Computed values

crystal	space group	system	measured	method	remark	result
Cd₂MgZn₃S₂Se₄	P1, #1	-	-	r2SCAN+D4	-	calculated Eg 1.94 eV
NiAs-type PtSn	-	-	-	WC	-	electronic DOS in a window of about ±0.2 eV centered on the Fermi energy 0.378 states/eV per atom; mean Fermi velocity ⟨vF⟩ 9.607 10⁵ m/s
TiRuTe	F4̄3m, #216	-	-	vdW-DF3-opt1	-	volume 18.9 Å^3/atom
Sr2AuSb	P4/mmm	-	-	DFT (PBEsol)	-	bulk modulus B0 42 GPa
MgSe	R3m, #160	+0.8% uniaxial strain parallel to [11̄00]	unstrained MgSe (zincblende, F-43m): band gap = 4.0 eV	HSE06 hybrid DFT	-	calculated Eg 3.63 eV
A15 V₃Al	-	+1.5% uniaxial strain parallel to [110]	-	mBEEF	doubtful: the cell isn't fully relaxed	volume 13.5 Å^3/atom
Ca₄Pd₄ZnHg	C2/m, #12	-	-	rev-vdW-DF2	-	electronic DOS in a window of about ±0.2 eV centered on the Fermi energy 0.421 states/eV per atom
GaMoO4F	P4/nmm	at 4 GPa	-	HSE12s	-	calculated smallest direct gap 5.137 eV